## Zn5S3Te2 in R3m
PBEsol results
Hill shear modulus: 28.78 GPa
Hill-averaged Young's modulus: 74.95 GPa
c11: 107.2 GPa
c12: 41.59 GPa
c13: 37.38 GPa

## PbGeSi6 in R3m
PBEsol results
Hill shear modulus: 45.74 GPa
Hill-averaged Young's modulus: 114.5 GPa
c11: 143.9 GPa
c12: 46.93 GPa
c13: 40.51 GPa
c33: 146.7 GPa

## Hf2SnSSe5 in P3m1
PBEsol+SOC results
calculated VBM–CBM gap: 0.2 eV

## K4OCl2 in I4/mmm
SevenNet-l3i5 (machine-learned potential) results
lowest zone-centre optic mode frequency (negative when imaginary): 37.08 cm⁻¹

## SrCuGe3 in I4mm
HISS results
mean density of states in a window of roughly ±0.2 eV centred on EF: 0.175 states/eV per atom

## LaSc2Zn in P4/mmm
LDA results
remark: doubtful
average Fermi velocity: 2.473 10⁵ m/s

## NaInP2Se3S3 in P1
HSE06+D3 results
average volume per atom: 24 Å3/atom

## CdMg3S3Se in Pmm2
PBEsol results
lowest zone-centre optic mode frequency (negative when imaginary): 54.10 cm⁻¹
average ε∞: 4.728
n∞ (orientational average): 2.174